{"formula": "gaseous SiCl(NH3)⁻", "case": "triplet, in loosely held pieces, anion of: amminechlorosilicon", "xc": "r2SCAN-D4//ωB97X-D3(BJ)", "remark": "the singlet is spin-contaminated, so the true gap is probably about twice this", "relative electronic energy of the singlet (triplet = 0) [eV]": 0.18}
{"formula": "the gas-phase dissociative electron attachment e⁻ + TaEtCl → TaEt⁻ + Cl", "xc": "B2GP-PLYP-D3(BJ)//ωB97X-D3(BJ)", "remark": "not checked against measurements; a ground state's spin is unsure", "thermochemical reaction threshold ΔE(0 K) [eV]": 4.80}
{"formula": "polar orthorhombic ZrO2 (space group 29) with cation-site Mg at 3.12% and compensating O vacancies on 1.56% of the O sublattice", "case": "fully relaxed, single Zr31MgO63 SQS", "xc": "HSE06", "remark": "not checked against measurements", "cell parameter a [Å]": 5.260, "unit-cell parameter b [Å]": 5.056, "unit-cell parameter c [Å]": 5.093}
{"formula": "biaxially strained (+1.5%) clean Si(001)-(2×1)", "case": "reaction N (adatom) + Si (top layer) → N (top layer) + Si (adatom) (incorporation of an adatom), 2.44 nm² surface cell", "xc": "rev-vdW-DF2//r2SCAN+rVV10", "remark": "not checked against measurements; a bare dimer is flat rather than buckled in some state; on this stretched face a flat dimer may be lower", "energy of incorporation, negative when favorable [eV]": 0.12}
{"formula": "amorphous HfO2 surface with an OH density of 6.7 nm⁻²", "case": "reaction PH3 → PH2* + H* (with the H going to the surface's O), 1.19 nm² supercell", "xc": "optB88-vdW//r2SCAN+rVV10", "remark": "r2SCAN+rVV10 missed its lab check on barriers; one patch of a glass that a learned potential made; other bonds change too", "activation barrier relative to the adsorbed state [eV]": 0.97, "saddle-point energy relative to the isolated reactants [eV]": 0.36}
{"formula": "reaction Ir(CH2CHCH2)3(g) → Ir(s) + 3 CH2CCH2(g) + 3/2 H2(g)", "xc": "RPBE//rev-vdW-DF2", "remark": "this method missed its lab check, putting depositions too far uphill", "ΔE_elec of reaction [eV]": 2.78, "Gibbs free energy of reaction at 200 °C and 1 bar partial pressure of each gas [eV]": -0.44, "Gibbs free energy of reaction at 300 °C and 1 bar partial pressure of each gas [eV]": -1.00, "Gibbs free energy of reaction at 400 °C and 1 bar partial pressure of each gas [eV]": -1.55}
{"formula": "reaction MoH2(EtCp)2* + O* → MoH2(EtCp)* + cyclo[C(CH2CH3)(O)CHCHCHCH]* on Mo(110)", "xc": "optB88-vdW//rev-vdW-DF2", "remark": "the same calculation in rev-vdW-DF2 missed its lab check; the saddle is only one stage's, and another may be higher; the barrier may be too low, as DFT didn't follow the whole path; DFT didn't follow the whole path", "barrier height from the separately adsorbed reactants [eV]": 1.96}
{"formula": "gaseous AsMe2", "case": "name: dimethylarsenic", "xc": "ωB97X-D3(BJ)", "Hirshfeld partial charge on arsenic [e]": 0.12, "Hirshfeld charge per methyl ligand [e]": -0.06, "Hirshfeld spin on As": 0.85, "Hirshfeld spin population per CH3 ligand": 0.07}
{"formula": "Ir(C2H5)(CO)3(a) → Ir(C2H4)(CO)3(a) + H(a) on IrAl(110)-Al/Ir", "xc": "optB88-vdW//rev-vdW-DF2", "remark": "the same calculation in rev-vdW-DF2 missed its lab check", "ETS − EIS, with the adsorbed reactant as initial state [eV]": 0.97}
{"formula": "free-standing (111) slab of polar orthorhombic (Pca21) ZrO2 with 5 cation layers", "case": "polarization along c, fluorine substituted for oxygen 2:1 on both surfaces, 4 O replaced per surface per 46 Å² cell", "xc": "r2SCAN+rVV10", "remark": "not checked against measurements", "polymorph energy of the bulk from which the slab was cut, measured from the monoclinic (P21/c) bulk [meV per cation]": 34.8, "difference in vacuum energy level, positively poled face minus negatively poled face [eV]": -0.69, "ionization energy shift with respect to the bare film (referenced to the bulk band edge, average of both faces) [eV]": 1.43}
{"formula": "cobalt at a Σ5 coincidence-site-lattice symmetric tilt boundary in fcc Cu, (210) plane and [001] tilt axis", "case": "Cu-site substitution, solute areal density 7.0 nm⁻²", "xc": "LDA + Landauer transport", "remark": "the same calculation in r2SCAN missed its lab check on pure metals' clean boundaries; the solute hardly binds there; the solute's site lies off the boundary plane; the functionals differ widely on the added resistance; what a magnetic solute adds depends strongly on the functional", "change in specific resistance relative to the clean grain boundary [fΩ m²]": 0.422, "resistance–area product (RA) [fΩ m²]": 0.560, "mean electron reflection probability [%]": 39.4, "Landauer G/A [×10¹⁵ S/m²]": 0.7037}
{"formula": "an O vacancy with added N near the interface of amorphous Al2O3 on amorphous In3GaZn2O8", "case": "2.6 Å into the amorphous In3GaZn2O8 from interface 1", "xc": "r²SCAN", "remark": "one site in one model; the defect moves or rebonds away from this site; a lower structure may be missing; includes a wider rearrangement of the stack; not checked against measurements", "energy required to remove the N atom to a free neutral atom at fixed defect charge +2 [eV]": 2.55, "Eb(N) at EF = EV of a-In3GaZn2O8 (vs. free N atom, Eb > 0 means bound) [eV]": 2.96, "Eb(N) at EF = midgap of a-In3GaZn2O8 (vs. free N atom, Eb > 0 means bound) [eV]": 2.56, "energy gain on capture of a free N atom (positive if bound), Fermi level at the a-In3GaZn2O8 conduction band minimum [eV]": 4.14}
{"formula": "dissociative ionization of gaseous AsHBr into AsBr + H⁺ + 2 e⁻ by electron impact", "xc": "B2GP-PLYP-D3(BJ)//ωB97X-D3(BJ)", "remark": "not checked against measurements", "thermochemical reaction threshold ΔE(0 K) [eV]": 16.24}
{"formula": "Si (Fd-3m) with N on 1.85% of the Si sites (9.2×10²⁰ cm⁻³)", "case": "periodic array of neutral dopants, at the undoped r2SCAN lattice, site symmetry 3m, no spin-orbit coupling", "xc": "HSE06 on r2SCAN geometries", "remark": "not checked against measurements; another form is close in energy, and other methods may prefer it", "N character of the CBM [%]": 2.1, "energy of the minority-spin conduction band edge relative to the majority-spin edge [eV]": 0.087}
{"formula": "HfO2 film on the Si(001) substrate", "case": "O atom (bonded to 3 Hf at 2.04 to 2.12 Å; 2.7 Å from the defect's centre; 5.1 Å into the amorphous HfO2 from the interface) at an O vacancy (charge +2; 4.2 Å into the amorphous HfO2 from the interface) in a stack", "xc": "r2SCAN ΔSCF on HSE06 geometries", "remark": "atoms' shifts narrowly missed their lab check; one small model of the interface; includes a wider rearrangement of the stack; atoms move off their sites; the defect has rebonded away from its first site; not converged with the cell's size", "O 1s core-level shift relative to the same atom in the defect-free structure [eV]": 0.43}
{"formula": "atomic iodine adsorbed as a layer on Al-terminated θ-CuAl2(001)", "case": "surface cell area 1.46 nm²", "xc": "rev-vdW-DF2", "work function at an adsorbate density of 6.2 nm⁻² [eV]": 4.96, "average QTAIM (Bader) charge per adsorbate at 6.2 nm⁻² [e]": -0.66, "work function at an adsorbate density of 6.8 nm⁻² [eV]": 4.96, "average QTAIM (Bader) charge per adsorbate at 6.8 nm⁻² [e]": -0.66}
{"formula": "cubic diamond (carbon)", "case": "substitutional Mo dopant, charge-neutral, N↑ − N↓ = 2", "xc": "PBEsol (partly with r2SCAN force constants) + T-matrix and Boltzmann transport", "remark": "the same calculation in r2SCAN missed its lab check; leaves out scattering by the defect's spin or reorientation; from a small supercell, whose images affect the defect strongly", "lattice heat conductivity for 1 × 10¹⁷ defects per cubic centimetre at 300 K [W m⁻¹ K⁻¹]": 2290, "phonon heat conductivity for 1 × 10¹⁸ defects per cubic centimetre at 300 K [W m⁻¹ K⁻¹]": 2130, "lattice thermal conductivity κl (300 K, 1e19 defects/cm³) [W m⁻¹ K⁻¹]": 1440, "phonon thermal conductivity at 300 K and a defect density of 1 × 10²⁰ cm⁻³ [W m⁻¹ K⁻¹]": 466}
{"formula": "anatase TiO2 with 2 Al for Ti and 1 O vacancy in 8 formula units", "case": "one quasi-random cell, stress-free, space group P-1", "xc": "r2SCAN+rVV10", "remark": "not checked against measurements; the anatase cell is partly reconstructed", "O contribution to the valence band maximum": 0.95, "relative contribution of Ti orbitals to the CB edge": 0.97}
{"formula": "the reaction Rh(cod)Cp(g) + 29 N2O(g) → Rh(s) + 13 CO2(g) + 11/2 H2(g) + 29 N2(g) + 3 H2O(g)", "case": "cod: 1,5-cyclooctadiene", "xc": "CCSD(T) with measured sublimation enthalpies", "heat of reaction at 298 K (ΔH) [eV]": -88.34}
{"formula": "InP (F-43m) with Se replacing 3.12% of the P atoms (6.1×10²⁰ cm⁻³)", "case": "regular array of uncharged dopant atoms, r2SCAN+rVV10-optimized cell of the undoped host, spin-orbit effects omitted", "xc": "HSE06 on r2SCAN geometries", "remark": "not checked against measurements", "dopant scattering strength for electrons 0.90 eV from the band edge at scattering vector 0.93 Å⁻¹, as rms matrix element times cell volume [eV Å³]": 59}
{"formula": "amorphous InGaZnO4 (cooled at 270 K/ps)", "case": "Zn atom (bonded to 4 O at 1.89 to 2.09 Å), defect-free, quenched sample 1", "xc": "LAK on r2SCAN geometries", "remark": "such values missed their lab check; a learned potential made the glass", "nuclear quadrupole coupling constant C_Q of ⁶⁷Zn [MHz]": -26.8}
{"formula": "otherwise H-covered Ge/Si(001)-(2×1) with 1 ML Ge", "case": "reaction GeH2* → Ge* + H2(g) (elimination from an adsorbed fragment; the group's H leaves with one of its own H atoms) bridging neighbouring atoms of two dimers in one row (Ge and Ge), 2.36 nm² surface cell", "xc": "r2SCAN+rVV10", "ZPVE correction to the activation barrier [eV]": -0.12, "zero-point energy correction to the reaction energy to the separated products [eV]": -0.13}
{"formula": "gaseous CaCl", "case": "name: calcium monochloride", "xc": "ωB97X-D3(BJ)", "zero point energy (ZPE) [eV]": 0.024, "harmonic wavenumber (ωe) [cm-1]": 387}
{"formula": "wurtzite GaN containing 25 at.% ytterbium relative to total cations", "case": "stress-free, one Ga36Yb12N48 SQS, homogeneous ferroelectric reversal along the path through the layered-hexagonal nonpolar reference", "xc": "r2SCAN+rVV10", "remark": "this method missed its lab check; real films switch at far lower fields", "ideal coercive field from the steepest point of the switching energy profile, forward [MV/cm]": 27.5, "intrinsic coercive field for backward switching, from the steepest slope of the energy path [MV/cm]": 26.1}